Formula	Case	Theory	Remark	Result
aqueous-phase reaction between HF and Si(OH)3(SiH2F) forming SiH3F and SiF(OH)3	undissociated molecules at 1 mol/L in pure water, no explicit solvent	LC-ωPBE-D3(BJ)/SMD//B3LYP-D4	checked against only a few measurements; the continuum hydrates HF too weakly	ΔrG(25 °C) -156.5 kJ mol⁻¹
the aqueous reaction H2O2 + Ge(OH)(OGeOH) → Ge(OH)(OOH) + Ge(OH)2	undissociated molecules at 1 mol/L in pure water, no explicit solvent	DLPNO-CCSD(T)/CBS//B3LYP-D4 plus ωB97M-V/SMD solvation	checked against only a few measurements	ΔrG(25 °C) 5.9 kJ mol⁻¹
aqueous-phase reaction between HF and Ge(OH)(OGeH3)3 forming GeH3(OH) and GeF(OH)(OGeH3)2	undissociated molecules at 1 mol/L in pure water, no explicit solvent	PBE0-D3(BJ)/SMD//B3LYP-D4	checked against only a few measurements; the continuum hydrates HF too weakly	ΔrG(25 °C) -25.2 kJ mol⁻¹
aqueous-phase reaction between HCl and Se(GeH3)(GeH2OH) forming SeH(GeH3) and GeH2Cl(OH)	undissociated molecules at 1 mol/L in pure water, no explicit solvent	DLPNO-CCSD(T)/CBS//B3LYP-D4 plus ωB97M-V/SMD solvation	checked against only a few measurements	ΔrG(25 °C) -19.8 kJ mol⁻¹
aqueous-phase reaction between HCl and Zn(OH)(TeH)(H2O)2 forming ZnCl(OH)(H2O)2 and TeH2	undissociated molecules at 1 mol/L in pure water, no explicit solvent	ωB97M-V/C-PCM//B3LYP-D4	checked against only a few measurements	ΔrG(25 °C) -30.7 kJ mol⁻¹
the aqueous reaction S(O)2(OH)(OOH) + Ge(GeH3)4 → H2SO4 + Ge(GeH3)3(OGeH3)	undissociated molecules at 1 mol/L in pure water, no explicit solvent	ωB97M-V/SMD//B3LYP-D4	checked against only a few measurements	ΔrG(25 °C) -351.1 kJ mol⁻¹; electronic reaction energy ΔE -352.1 kJ mol⁻¹
aqueous-phase reaction between HCl and AlCl2(PH2)(H2O) forming PH3 and AlCl3(H2O)	undissociated molecules at 1 mol/L in pure water, no explicit solvent	LC-ωPBE-D3(BJ)/SMD//B3LYP-D4	checked against only a few measurements	ΔrG(25 °C) -109.7 kJ mol⁻¹
formation of SiF(OH)3 and SiH(SiH3)3 from HF and Si(OH)3(Si(SiH3)3) in an aqueous medium	undissociated molecules at 1 mol/L in pure water, no explicit solvent	PBE0-D3(BJ)/SMD//B3LYP-D4	checked against only a few measurements; the continuum hydrates HF too weakly	ΔrG(25 °C) -126.3 kJ mol⁻¹
aqueous-phase reaction between CH3C(O)OOH and SiF(OH)2(CH2SiH3) forming CH3COOH and SiF(OH)2(OCH2SiH3)	undissociated molecules at 1 mol/L in pure water, no explicit solvent	ωB97M-V/C-PCM//B3LYP-D4	checked against only a few measurements	ΔrG(25 °C) -302.1 kJ mol⁻¹
aqueous-phase reaction between SiF(SiH3)3 and S(O)2(OH)(OOH) forming SiF(SiH3)2(OSiH3) and H2SO4	undissociated molecules at 1 mol/L in pure water, no explicit solvent	PBE0-D3(BJ)/SMD//B3LYP-D4	checked against only a few measurements	ΔrG(25 °C) -512.5 kJ mol⁻¹
the aqueous reaction HF + SiF3(AsH2) → SiF4 + AsH3	undissociated molecules at 1 mol/L in pure water, no explicit solvent	ωB97M-V/C-PCM//B3LYP-D4	checked against only a few measurements	ΔrG(25 °C) -100.5 kJ mol⁻¹